DFT results

| Formula | Case | Theory | Remark | Maximum magnitude of the restoring force acting on the outgoing CuF [eV/Å] | Δz of CuF at F$_{max}$ [Å] | Outgoing polar angle θ$_{out}$ of CuF at the point of escape [deg] | in-plane centre-of-mass kinetic energy of the CuF group as it comes free [eV] | Kinetic energy of CuF in its center-of-mass frame as it clears the surface [eV] | Instantaneous kinetic energy of the substrate atoms as the CuF breaks clear [eV] |
|---|---|---|---|---|---|---|---|---|---|
| clean Cu(111) + 6.1 F/nm² | recoil ejection of CuF from the surface, kick along the outward normal to the group CuF as a whole with ligands that it shared with its neighbours, which has 9 Cu-Cu and 2 F-Cu bonds to the surface and whose Cu lies 1.44 Å below the highest atom, 0.66 nm² cell at 0 K, one trajectory after a recoil of 5.356 eV | r²SCAN molecular dynamics | may be off, as the trajectory didn't conserve energy well | 1.82 | 0.620 | 13 | 0.04 | 0.18 | 0.45 |